orthorhombic CaNi<sub>2</sub>Si (space group Pmmn); HSE06 hybrid DFT; lowest optical phonon at the zone centre (negative if imaginary) 100.0 cm⁻¹
tetragonal CsRbK<sub>2</sub>OI<sub>2</sub> (space group I4mm); SevenNet-l3i5 (machine-learned potential); energy of formation -1.41 eV/atom